## Mo2WO9 [Cmmm]
DFT-r2SCAN results
VRH shear modulus G: 115.3 GPa
Hill-averaged Young's modulus: 285.7 GPa
highest Γ-point phonon frequency of the simulation cell: 958.7 cm^-1
Poisson's ratio (Voigt–Reuss–Hill average): 0.239
polycrystalline longitudinal sound velocity: 8.341 km s⁻¹
vt (polycrystal): 4.888 km s⁻¹